Simulation summary

crystal, symmetry, system, theory, remark, result
ordered AlAs0.5Sb0.5, P3m1, "(11-20) surface, film thickness 8.3 Å", HSE12, -, calculated VBM–CBM gap 2.11 eV
Ti2ZrMoC4, R3m, "(11-20) surface, film thickness 4.7 Å", DFT (PBEsol), -, DOS within ~0.2 eV of EF 0.507 states/eV per atom
ordered GaP0.6Sb0.4, Imm2, "(100) surface, film thickness 8.1 Å", DFT (r2SCAN), -, VBM depth below vacuum 5.22 eV
Ti2TaRu6Al3, P-3m1, "neutral Al vacancy (site 1 of 2), 36-atom cell, from the pure elements", PET-OMAD-S (machine-learned potential), -, defect formation energy 5.05 eV
Zn2GeSi2O8, P-1, "neutral O vacancy (site 4 of 4), supercell of 26 atoms", DFT (r2SCAN), -, average nearest-neighbor outward relaxation at the defect site -0.071 Å; greatest distance moved by any host atom 0.217 Å
Eu2PBr, R-3m, "(11-20) surface, film thickness 4.2 Å", DFT (PBEsol), -, E_vac − E_CBM 2.42 eV
Ca3N2, P-3m1, "(11-20) surface, film thickness 5.8 Å", HSEsol, -, VBM depth below vacuum 3.45 eV
Ge5Si2, Cm, "substitutional B on the Si site (site 3 of 4), sublattice concentration 1/12", GFN1-xTB (tight binding), -, calculated width of the largest electronic gap close to EF 0.219 eV; calculated E_gap (HOMO-LUMO) 0.000 eV
YSc2PtGa3Ge2, Amm2, "(010) surface, film thickness 5.9 Å", hybrid DFT (HSE06), doubtful: it includes the strain energy of another functional's geometry, surface energy σ 1.09 J m-2
CaMg6In4, P-6m2, "neutral Mg vacancy (11-fold site), 33-atom supercell, elemental reference states", r2SCAN+SOC, doubtful: it includes the strain energy of another functional's geometry, defect formation energy 0.85 eV
ordered MoS1.25Se0.75, P3m1, "neutral antisite Se on the S sublattice (site 1 of 5), 36-atom supercell, elemental reference states", MACE-MPA-0+D3(BJ) (machine-learned potential), -, defect formation energy 0.40 eV
CoNi3Cu4, R3m, "(11-20) surface, film thickness 3.7 Å", DFT (PBEsol), -, maximum local spin moment 1.906 μB